Simulation summary

| Crystal | Space group | System | Method | Remark | Result |
|---|---|---|---|---|---|
| aqueous [Fe(C2O4)(H2O)4] complex | - | octahedral, quintet, ligand bound by 2 carboxyl O; ligand, in any protonation state: oxalate | ωB97M-V/SMD//B3LYP-D4 with no outer waters | - | WBI_min(Fe–O_carboxyl) 0.17; max WBI(Fe–O_carboxyl) 0.22; minimum Fe–water Wiberg bond order 0.14; largest Fe–water Wiberg bond order 0.15 |
| the reaction Al(CH3)2* + TiI4* → Al(CH3)2I* + TiI3* on Al-terminated Al3Ti(110) | - | - | harmonic transition-state theory on r2SCAN+rVV10//rev-vdW-DF2 | the same calculation in rev-vdW-DF2 missed its lab check on barriers; an adsorbate has partly split; may include the slab's own magnetism; the saddle is only one stage's, and another may be higher; DFT didn't follow the whole path; further bonds break past the saddle | log10 of the reverse rate constant in s⁻¹ at 300 °C, per site at unit coverages 10.6 |
| the aqueous half-reaction [VF2(H2O)4]⁺ + e⁻ ⇌ [VF2(H2O)4] | - | - | r2SCAN-D4/SMD//B3LYP-D4 with no outer waters and a literature proton hydration energy | the same calculation in ωB97M-V/SMD missed its lab check; the method's mean absolute error on like measurements is 0.26 V | standard electrode potential vs SHE -1.13 V |
| wz-Al0.83Sc0.17N with a cation-site Lu concentration of 12.5% | - | unstressed, one Al34Sc8Lu6N48 SQS, +P to −P along the lowest unconstrained path located, 48 f.u. switched | r2SCAN+rVV10 | not checked against measurements | ferroelectric switching barrier 58.0 meV per formula unit |
| tetragonal MgF2 | - | Li_Mg | HSE06 | the host's gap may be too narrow; not checked against measurements | (0/-) level relative to the valence band maximum 0.92 eV; (0/-) level's depth below the conduction band minimum 8.55 eV |
| homogeneous gas reaction MoO2I2 + SiCl3 → MoO2I + SiCl3I (abstraction route) | - | - | CCSD(T)//ωB97X-D3(BJ) | the same calculation in ωB97M-V missed its lab check on transition metals' reaction enthalpies | enthalpy of reaction at 298 K -21.3 kJ mol⁻¹ |
| AlN (wurtzite), Hf content 6.25% of cation sites, compensating cation vacancies 2.08% of cation sites | - | zero stress, one Al44Hf3N48 special quasirandom structure (SQS) | r2SCAN+rVV10 | this method missed its lab check | thickness coupling coefficient kt² 9.1 % |
| an O vacancy in amorphous In-Ga-Zn oxide (In:Ga:Zn = 3:2:1) | - | mean over samples, Fermi level at the conduction band minimum, against ½O2 | r2SCAN | a learned potential made the glass; not checked against measurements | E_form (q = +2, most stable site) 1.86 eV; E_form (q = 0, most stable site) 2.55 eV |
| wz-Ga0.75Sc0.25N with a cation-site La concentration of 2.08% | - | zero stress, one Ga35Sc12LaN48 special quasirandom structure (SQS) | PBEsol | not checked against measurements | clamped static relative permittivity perpendicular to the c axis 11.42; static relative permittivity ε_r along c at constant strain 13.87 |
| the gas-phase dissociative ionization e⁻ + SiF2(NiPr2) → SiF2 + NiPr2⁺ (rearranged) + 2 e⁻ | - | - | PBE0-D3(BJ)//ωB97X-D3(BJ) | not checked against measurements | E_th (thermochemical, 0 K) 7.23 eV |
| isolated neutral Te–Pb diatomic system | - | pair energy minus the sum of the isolated-atom energies, lowest state found | scalar-relativistic ωB97M-V | not checked against measurements; lacks spin-orbit coupling, which matters here | V(r = 2 Å) 2.033 eV; V(r = 2.2 Å) -1.790 eV; V(r = 2.4 Å) -3.262 eV |
| OH on clean AlN(10-10) | - | adsorbed as the whole molecule, 1.08 per square nanometre | HSE06-D3//r2SCAN+rVV10 | not checked against measurements | ΔE_ads (negative means binding) -3.39 eV |
| Si0.5Ge0.5(100)-(2×1) with one F per dimer atom | - | etch step (*Ge)(*GeF)(*Si)SiF → the surface without it + SiF2(g) (SiF2 leaving, with its neighbour's F), initial Si site coordination: 1 F at 1.59 Å + 1 Si at 2.36 Å + 2 Ge at 2.39/2.47 Å, A_cell = 1.22 nm² | r2SCAN+rVV10 | this method missed its lab check on barriers; for the first to leave a perfect terrace; one random arrangement of the alloy; the products lie above the transition state; the saddle covers only part of the step; the saddle may be that of another motion | energy barrier referenced to an intermediate 2.90 eV |
| otherwise H-passivated Si(001)-2×1 surface | - | reaction GeH4(g) → GeH3* + H* (dissociative adsorption) at neighbouring atoms of two dimers in one row (bare Si and bare Si), A = 2.36 nm² per surface cell | transition-state theory on rev-vdW-DF2//r2SCAN+rVV10 | r2SCAN+rVV10 missed its lab check on barriers; the saddle may be that of another motion | log10 of the reaction rate per free site in s⁻¹ from the gas at 1 Torr and 800 °C 4.4; log10 of the reaction rate per free site in s⁻¹ from the gas at 1 Torr and 1000 °C 4.3 |
| a-SrTiO3 | - | reaction Ti-O + H2O → Ti-OH + H-O of one molecule with one Ti-O bond, at one 1.96 Å bond picked for a low product, with the attacked Ti bonded to 5 O, and the leaving O to 2 Ti and 1 Sr at angles of 103° and 121° to the bond, before the molecule comes | r2SCAN+rVV10 | a learned potential made the glass | net atomic charge on the attacked Ti (Bader) 2.22 e; AIM charge on the departing oxygen atom -1.25 e |
| transition state for the gas-phase protolysis reaction MoF6 + N2H4 → Mo(NH2NH)F5 + HF | - | singlet reaction channel | ωB97X-D3(BJ) | - | magnitude of the imaginary vibrational frequency 186 cm-1; Hirshfeld fragment charge (first reactant) -0.17 e |
| 4H-SiC | - | H_i–B_Si center, 4H polytype, charge 0, on the Si site with 4 C at 1.89 to 1.90 Å, atom: B with 3 C at 1.65 Å, part of the defect | PBEsol ΔSCF on r2SCAN geometries | such values missed their lab check, which had only other elements | ΔE_B(B 1s) relative to B_Si (q = -1) 0.96 eV |
| Ruddlesden-Popper Sr2TiO4 with 2 Hf for Ti in 4 formula units | - | lowest arrangement found, stress-free, space group P21/c, the ideal Ruddlesden-Popper cell's axes a ≤ b, single domain at 0 K and fixed strain | r2SCAN+rVV10 with PBEsol's Born charges and ε∞ | this method missed its lab check | large-signal ε_r (E ∥ b, ±1 MV/cm) 37.8; P_ind along b at 1 MV/cm 3.26 μC cm⁻²; W_st (1 MV/cm, E ∥ b) 1.63 J/cm³ |
| dissociation of adsorbed H2 into 2 adsorbed H atoms on Pt(111) | - | - | r2SCAN+rVV10//rev-vdW-DF2 | not checked against measurements | reaction energy E_rxn, non-interacting separate adsorbates -1.13 eV |
| amorphous InGaZnO4 cooled from the melt at 3 K/ps | - | O atom (bonded to 3 In at 2.12 to 2.23 Å), quenched sample no. 2, free of defects | r2SCAN | such values missed their lab check; a learned potential made the glass | ¹⁷O NMR quadrupolar coupling parameter C_Q 4.50 MHz; quadrupolar asymmetry 0.65 |
| gas-phase dissociation AlBr3(SMe2) → AlBr2(SMe2) + Br | - | - | r2SCAN-D4//ωB97X-D3(BJ) | not checked against measurements | bond dissociation energy D_0 4.40 eV |
| Cu | Fm-3m, no. 225 | cleavage fracture on a (111) plane decorated with Ta_Cu substitutional defects, 4.52 Ta atoms/nm² (1 per 4 primitive surface cells), charge-neutral supercell, cleaved between atomic layers 2.06 Å apart | RPBE on rescaled r2SCAN geometries | not checked against measurements | W_sep(with Ta) − W_sep(pure) per Ta atom for rigid cleavage 0.34 eV; critical stress σ_c for rigid cleavage, estimated at the r²SCAN peak-stress opening 18.9 GPa; relative change in maximum cleavage stress with respect to the pristine crystal, estimated at the separation where the r²SCAN traction peaks 8.9 % |
| low quartz (SiO2) | - | Ge_Si–F_O center, charge +1, atom: Ge with 3 O at 1.69 to 1.70 Å and 1 F at 1.95 Å, part of the defect | PBEsol ΔSCF on r2SCAN geometries | such values missed their lab check | ΔE_B(Ge 2p) relative to Ge_Si (q = 0) 1.98 eV |
| Sb_Mo defect 3.1 Å beneath the Si-terminated surface of tetragonal MoSi2(112) | - | - | rev-vdW-DF2 | this method missed its lab check on pure metals; metastable, as a structure with a displaced host atom lies lower | formation energy of substitutional Sb at the Mo site relative to SbH3(g) − 3/2 H2(g) and Mo(s) 2.94 eV; segregation energy E_seg with respect to the same type of site at a depth of 5.0 Å (negative if this site is favoured) -1.04 eV |
| gas-phase reaction GeMe3(NMe2) → GeHMe3 + MeN=CH2 | - | - | transition-state theory on PBE0-D3(BJ) | not checked against measurements | decadic logarithm of k∞ in s⁻¹ at a temperature of 200 °C -23.4; decadic logarithm of k∞ in s⁻¹ at a temperature of 300 °C -16.9; decadic logarithm of k∞ in s⁻¹ at a temperature of 400 °C -12.4 |
| the gas-phase dissociative ionization e⁻ + CH3F → CH3 + F⁺ + 2 e⁻ | - | - | ωB97M-V//ωB97X-D3(BJ) | - | E_th (thermochemical, 0 K) 22.15 eV |
| gaseous IrH | - | name: iridium monohydride | ωB97M-V//ωB97X-D3(BJ) | - | ΔE_relax (cation, neutral geometry → cation geometry) 0.00 eV; energy of the relaxed anion relative to the anion at the neutral geometry 0.00 eV |
| reaction cyclo[C(C(C)2)CHCHC(CH2)CHCH]* → cyclo[C(CC)CHCHC(CH2)CHCH]* + C* on Ru(0001) | - | - | r2SCAN+rVV10//rev-vdW-DF2 | not checked against measurements | reaction energy E_rxn, non-interacting separate adsorbates -0.12 eV |
| monoclinic HfO2 | P21/c | vacancy of O next to a vacancy of O, charge +1, spin 1/2, on the O site with 4 Hf at a mean 2.20 Å and the O site with 3 Hf at a mean 2.08 Å, about C1 symmetry, nucleus: Hf with 6 O at 2.04 to 2.22 Å, 6.28 Å from the atom with the most spin | r2SCAN on HSE06 geometries | hardly checked against measurements for such a metal; the orbital term is left out, and may be large; the isotropic part lacks core polarization | ¹⁷⁷Hf Fermi contact hyperfine interaction 52.7 MHz; dipolar ¹⁷⁷Hf hyperfine coupling constant T (A∥ = a_iso + 2T) 4.88 MHz |
| H_i in a-In-Zn-O (In:Zn = 2:1) | - | average over 9 sites with 2 In around the site | HSE06 | a learned potential made the glass; not checked against measurements; in r2SCAN it would probably ionise first at some sites; a larger cell would probably lower r2SCAN's barrier at some sites | lowest E_m for one H jump from metal to metal, charge -1 0.98 eV |
| reaction of adsorbed SiH4 with adsorbed Cl to form adsorbed SiH3 and adsorbed HCl on the Si-terminated (111) surface of TiSi2 in the C54 structure | - | - | harmonic transition-state theory on optB88-vdW//rev-vdW-DF2 | the same calculation in rev-vdW-DF2 missed its lab check on barriers; a pose with a barely broken bond is lower | log10 of the forward reaction rate per site in s⁻¹ at unit coverages and 200 °C 0.6; log10 of the forward reaction rate per site in s⁻¹ at unit coverages and 300 °C 2.3; log10 of the forward reaction rate per site in s⁻¹ at unit coverages and 400 °C 3.5 |
| wurtzite GaN with Zn on 8.33% of the cation sites and Sn on 8.33% of the cation sites | - | stress-free, one quasi-random Ga40Zn4Sn4N48 cell | PBEsol | not checked against measurements | a lattice parameter 3.216 angstrom; unit-cell dimension along the c axis 5.230 angstrom |